First-principles data

- the gas-phase dissociative ionization e⁻ + H3PO3 → HOPHO + OH⁺ + 2 e⁻, parent molecule: phosphonic acid: B2GP-PLYP-D3(BJ)//ωB97X-D3(BJ) (remark: not checked against measurements) thermodynamic threshold energy at 0 K 17.93 eV
- polar o-phase of HfO₂ (Pca2₁), film orientation (101), +1% biaxial strain, lowest unconstrained path located for switching 32 formula units: DFT-r2SCAN (remark: not checked against measurements) polarization switching barrier 69.9 meV per formula unit
- wurtzite AlN:Y with 25% cation substitution and Y columns running along the c axis, σ = 0, Al₃₆Y₁₂N₄₈ supercell, monodomain: DFT-HSE06 (remark: the same calculation in r2SCAN+rVV10 missed its lab check) 33 component of the piezoelectric strain tensor d 9.9 pm/V, 31 component of the piezoelectric strain tensor d -4.2 pm/V, 15 component of the piezoelectric strain tensor d -4.5 pm/V, thin-film piezoelectric coefficient d33,f along c, substrate-clamped 6.65 pm/V
- SiH₃Cl* → SiH₃* + Cl* on the Mo/Si-terminated (110) surface of tetragonal MoSi₂: r2SCAN+rVV10//rev-vdW-DF2 (remark: not checked against measurements) ΔE_rxn (species adsorbed separately) -0.10 eV